Computed values

- (001)-oriented silicon surface with 3 O and 1 H as extra atoms (structure no. 453823): PBEsol energy difference ΔE with respect to the starting configuration -6.26 eV
- HfO2: monoclinic HfO2 with 1 Si added, and 1 Hf and 2 O removed, in charge state +2, structure e65bf1: r²SCAN energy difference ΔE with respect to the starting configuration -0.66 eV